DFT results

Task: estimate the PBE0 result for Sn2S3Se (P3m1).
Answer: calculated Eg 1.92 eV

Task: estimate the HSE06 result for monoclinic Al2In2AsP2Sb (Pm, No. 6).
Answer: calculated Eg 1.05 eV